{"compound": "LiVPO5", "space_group": "C2/m", "method": "DFT-r2SCAN", "shortest interatomic distance involving V [Å]": 1.814}